We ran HSE06 hybrid DFT on Cs2CaMnBr6 in P-3m1, #164 and found that its frequency of the lowest Γ-point optical mode (negative values denote imaginary frequencies) is 19.50 cm⁻¹.